DFT results

## HfZrNbN3 (space group Imm2), substitutional Ta on the Nb site, 20% Ta substitution
LDA results
DOS near EF (about ±0.4 eV): 0.335 states/eV per atom

## SnGeCSi5 (space group Cm)
r2SCAN results
DOS near EF (about ±0.4 eV): 0.121 states/eV per atom
highest Γ-point phonon frequency of the simulation cell: 717.8 1/cm

## LiMgAg2 (space group P4/mmm)
PBEsol results
DOS near EF (about ±0.4 eV): 0.343 states/eV per atom

## Ba2Pd7Hg3O14 (space group C2/m)
r2SCAN results
DOS near EF (about ±0.4 eV): 0.146 states/eV per atom